Simulation summary

compound & space group & theory & density of states within about 0.2 eV of the Fermi level [states/eV per atom] & shear modulus (Hill average) [GPa] & Young's modulus (Hill average) [GPa] & elastic constant C11 [GPa] & elastic constant C12 [GPa] & elastic constant C44 [GPa] & measured \\
\hline
Mg & Fm-3m & AM05 & 0.463 & 17.18 & 44.77 & 49.16 & 32.13 & 27.40 & Mg (hcp, P63/mmc): shear modulus 17.3 GPa (polycrystal), Young's modulus 44 GPa (293 K) \\